{"compound": "AsCuFr", "space_group": "C2/m, #12", "system": "(010) surface, 4.1 Å thick", "method": "HSE", "remark": "doubtful", "conduction band minimum below the vacuum level [eV]": 2.70}
{"compound": "BCuSe₂", "space_group": "Pna2₁, #33", "system": "(010) surface, 3.7 Å thick", "method": "GGA-PBEsol", "conduction band minimum below the vacuum level [eV]": 3.78}
{"compound": "Ga₂SSi", "space_group": "I-42d, #122", "system": "(110) surface, 11.7 Å thick", "method": "GGA-PBEsol", "conduction band minimum below the vacuum level [eV]": 4.22}
{"compound": "SSn₅Te₄", "space_group": "R-3m, #166", "system": "(11-20) surface, 6.6 Å thick", "method": "LDA", "conduction band minimum below the vacuum level [eV]": 4.39}
{"compound": "Cl₃LiZn", "space_group": "Cmc2₁, #36", "system": "2D sheet, 1L", "method": "r²SCAN+D3(BJ)", "conduction band minimum below the vacuum level [eV]": 2.74}
{"compound": "MgCd2O3", "space_group": "Cmc21", "system": "(100) surface, 5.3 Å film", "method": "sX-LDA", "conduction band minimum below the vacuum level [eV]": 4.05}
{"compound": "Br₄I₂K₂Ti", "space_group": "C2/m, #12", "system": "(001) surface, 6.2 Å thick", "method": "TPSS", "conduction band minimum below the vacuum level [eV]": 4.68}
{"compound": "Pb₃S₅Sn₂", "space_group": "C2/m, #12", "system": "(100) surface, 10.6 Å thick", "method": "r²SCAN", "conduction band minimum below the vacuum level [eV]": 4.62}